DFT results

Ti2V3Si in P63/mmc, no spin | DFT-r2SCAN | cell volume per atom: 14.4 Å^3/atom